Simulation summary

According to PBEsol, trigonal LaVN2 (#152) has a bulk modulus of 148 GPa.

At the r2SCAN level, the (010) surface of Mg2Ag3In (Cmmm) (13.9 Å film) shows a density of states within about 0.2 eV of the Fermi level of 0.311 states/eV per atom.

According to N12, orthorhombic Ti4AgAu5 (#65) (remark: doubtful: it includes the strain energy of another functional's geometry) has an energy of formation of -0.25 eV per atom.

According to HSE06, an As substitutional on Zn in cubic ZnO2 (substituted fraction x = 1/16) (remark: doubtful) has a net spin moment of the cell of 0.250 μB and a largest spin moment on one atom of 0.021 μB.

At the LDA level, monoclinic ZrTe2S (#11) shows a density of states within about 0.4 eV of the Fermi level of 0.234 states/eV per atom.

At the HSE06 level, a (010) slab of orthorhombic Sc2BiSbO8 (#65) (6.9 Å slab) shows an ionization potential of 8.62 eV.

At the mBEEF level, rhombohedral Hf2WTiC4 (#160) shows a density of states within about 0.4 eV of the Fermi level of 0.229 states/eV per atom.

According to HSE06, a Sr substitutional on Ba in rhombohedral Ba2Mg17 (#166) (substituted fraction x = 1/4) has a density of states within about 0.4 eV of the Fermi level of 0.450 states/eV per atom.

According to MACE-MPA-0 (machine-learned potential), trigonal Be3Zn2CdSe3Te3 (#157) has an energy of formation of -0.55 eV per atom.

At the r2SCAN level, a (101) slab of tetragonal Fe5Al4Si (#123) (8.3 Å slab) (remark: doubtful: it includes the strain energy of another functional's geometry) shows a surface energy of 1.99 J/m².

According to r²SCAN+rVV10, a neutral vacant Mo site in hexagonal ZrWMo2S8 (#187) (36 atoms per supercell, pure elements as reference) has a defect formation energy of 6.18 eV.

At the HSE06 level, a (010) slab of orthorhombic CaAg2GeF8 (#65) (3.8 Å slab) shows a calculated band gap of 4.31 eV.

At the r2SCAN level, a (0001) slab of rhombohedral CoCu (#166) (16.4 Å slab) shows a density of states within about 0.2 eV of the Fermi level of 0.556 states/eV per atom, a spin polarisation near the Fermi level of -48.16 % and a largest spin moment on one atom of 1.889 μB.

At the HSE06 level, a Cu substitutional on Ni in cubic Y2NiZn (#225) (substituted fraction x = 1/8) shows a density of states within about 0.4 eV of the Fermi level of 0.545 states/eV per atom.

According to r2SCAN, a neutral Al antisite on the In site (site 2 of 2) in rhombohedral ScIn2AlO6 (#146) (40 atoms per supercell, pure elements as reference) has a defect formation energy of -3.14 eV.

According to PBEsol, a 2D slab of NbW3Te8 (remark: doubtful: the cell and its end members may not have kept one structure) has an energy of mixing from WTe2 and NbTe2 as such sheets of 0.020 meV/atom.